Task: estimate the transition-state theory on HSE06-D3(BJ)//r2SCAN+rVV10 result for the reaction O-H* + RuCp2 → O-Ru(C5H5)* + CpH (RuCp2 = bis(cyclopentadienyl)ruthenium) at a full inhibitor layer of bis(dimethylamino)dimethylsilane (bound by SiMe2(NMe2)2 + H* → SiC4H12N* + C2H7N; 2.1 per nm²) on amorphous SiO2 with 4.1 OH per nm² (1.45 nm² cell, gas at 10 Pa) (remark: not checked against measurements; an unconfirmed saddle; one patch of a glass that a learned potential made; the separated products may be too high; the slab has a lower form; with estimated vibrations).
Answer: log10 of the net rate per site in s⁻¹, ignoring competing reactions (150 °C) -23.9, log10 of the net rate per site in s⁻¹, ignoring competing reactions (250 °C) -19.5 and log10 of the net rate per site in s⁻¹, ignoring competing reactions (350 °C) -16.4

Task: estimate the ωB97M-V/SMD//B3LYP-D4 result for Si-N bond breaking by H2O, with assistance from H3PO4, in the water-solvated Si(OH)3-NHCH3 cluster model of SiCN (microsolvated by 3 extra waters, 1 mol/L etchant, associative route) (remark: this method missed its lab check; in ωB97M-V/SMD it lies below a neighboring minimum, so is no barrier from that side).
Answer: Gibbs energy of the second transition state relative to the separated reactants (H transfer, 25 °C) -16.1 kJ/mol